DFT results

compound; symmetry; system; method; remark; result
LiNO3·3H2O; #63; (001) facet, outermost layer a half-occupied layer of Li, subsurface O; r2SCAN+rVV10; -; outward shift δz of outer Li atoms with respect to mid-slab -0.31 Å
Sr3Ba2Sb4; #14; (010) facet, outermost layer Ba, subsurface Sr, from the bulk band edges; HSE; -; conduction band minimum below the vacuum level 1.96 eV
C9H5CrNO4; #14; F at the O position (F_O), crystallographic site 4e, x/a = 0.45, y/b = 0.62, z/c = 0.05; r2SCAN+rVV10 with HSE06 band edges; -; "ε(0/-1) − Ev 1.90 eV; Ec − ε(0/-1) 0.80 eV"
AgZr2(PO4)3; R-3c; O vacancy, site 36f at 0.02 0.2 0.2; r2SCAN with HSE06 band edges; further charges may be stable; "no-phonon line energy for hole trapping by the defect in charge state -1 4.61 eV; relaxation energy E_rel (hole capture, initial charge -1) 1.42 eV; average phonon energy for hole capture in charge state -1 67 meV; crossing-point barrier for nonradiative multiphonon hole capture by the center in charge state -1 1.79 eV; peak photon energy emitted if hole capture by the -1 charge state is radiative 3.18 eV; photoluminescence linewidth at 300 K for recombination of a valence-band hole with the defect in charge state -1 0.78 eV"